Simulation summary

PBEsol+SOC gives Sb2Te in Cmcm a highest phonon energy of 18 meV. DFT-r2SCAN predicts that La2Rh2In in P4/mbm, tetragonal has a highest phonon energy of 18 meV. PBEsol+SOC gives Ca3Ir4Ge4 in I-43m, cubic a highest phonon energy of 40 meV. DFT-r2SCAN predicts that TiTe4 in P4/mcc, tetragonal has a highest phonon energy of 31 meV. PBEsol on HSE06 bands+SOC predicts that p-type conduction in MgAl2O4 spinel in Fd-3m, cubic has a highest phonon energy of 106 meV. DFT-r2SCAN predicts that Cu5Si in P-62m has a highest phonon energy of 37 meV. DFT-r2SCAN predicts that Zr3Rh in Cmcm, orthorhombic has a highest phonon energy of 25 meV. PBEsol on HSE06 bands+SOC predicts that p-type conduction in rock-salt MgO has a highest phonon energy of 90 meV.